monoclinic rubidium thallium indium chloride RbTlInCl₃ (C2/m)
functional: r²SCAN+rVV10 shifted to the HSE06 gap
n(0): 2.10
high-frequency dielectric constant: 4.39
real part of the complex refractive index at 589 nm: 2.30
Δn (long-wavelength limit): 0.091
birefringence at 589 nm: 0.170
photon energy hν at the 1 per micron onset of direct absorption: 2.32 eV

rhombohedral rubidium manganese hydride Rb₃Mn₂H₉ (R-3c)
functional: r²SCAN shifted to the HSE06 gap
n(0): 1.86
high-frequency dielectric constant: 3.47
real part of the complex refractive index at 589 nm: 2.05
Δn (long-wavelength limit): 0.312
birefringence at 589 nm: 0.615
photon energy hν at the 1 per micron onset of direct absorption: 2.53 eV

C6H4Cl2CuN2 (P21/c)
functional: r²SCAN+rVV10 shifted to the HSE06 gap
n(0): 1.77
high-frequency dielectric constant: 3.14
real part of the complex refractive index at 589 nm: 1.81
Δn (long-wavelength limit): 0.255
birefringence at 589 nm: 0.272
constringence: 25

hexagonal Sr₂Mg₂GeSi (P-6m2)
functional: r²SCAN shifted to the HSE06 gap
n(0): 4.04
high-frequency dielectric constant: 16.3
real part of the complex refractive index at 589 nm: 3.47
Δn (long-wavelength limit): 0.451
birefringence at 589 nm: 1.802
photon energy hν at the 1 per micron onset of direct absorption: 0.74 eV

Na5SbS4Cl2 (Amm2)
functional: r²SCAN+rVV10 shifted to the HSE06 gap
n(0): 1.86
high-frequency dielectric constant: 3.47
real part of the complex refractive index at 589 nm: 1.93
Δn (long-wavelength limit): 0.038
birefringence at 589 nm: 0.048
constringence: 18

tetragonal beryllium indium aluminum selenide BeInAlSe₄ (I-4)
functional: r²SCAN shifted to the HSE06 gap
n(0): 2.46
high-frequency dielectric constant: 6.07
real part of the complex refractive index at 589 nm: 2.63
Δn (long-wavelength limit): 0.050
birefringence at 589 nm: 0.063
photon energy hν at the 1 per micron onset of direct absorption: 2.65 eV

rhombohedral NaSbTe₂ (R-3m)
functional: r²SCAN+rVV10 shifted to the HSE06 gap
n(0): 3.91
high-frequency dielectric constant: 15.3
real part of the complex refractive index at 589 nm: 5.55
Δn (long-wavelength limit): 0.549
birefringence at 589 nm: 1.818
photon energy hν at the 1 per micron onset of direct absorption: 1.52 eV

cubic francium iridium hydride Fr₃IrH₆ (Fm-3m)
functional: r²SCAN shifted to the HSE06 gap
n(0): 1.95
high-frequency dielectric constant: 3.80
real part of the complex refractive index at 589 nm: 2.00
constringence: 24
photon energy hν at the 1 per micron onset of direct absorption: 4.34 eV
computed absorption onset relative to the band gap: 0.31 eV